Computed values

| Crystal | Symmetry | System | Functional | Result |
|---|---|---|---|---|
| O1-NiO2 | P-3m1, No. 164 | +3% uniaxial strain along [0001], other dimensions held | DD-r²SCANH | calculated energy band gap 2.50 eV |
| AlAsSiS | P3m1 | - | HSE06+D3 | calculated energy band gap 1.94 eV |
| Al5Co4Mn | P4/mmm, No. 123 | - | DFT-PBEsol | atomic volume 11.5 Å3/atom |
| GaHgCl4 | P-1, No. 2 | -2.4% uniaxial strain along [100] | SCAN+rVV10 | calculated min. direct gap 3.294 eV |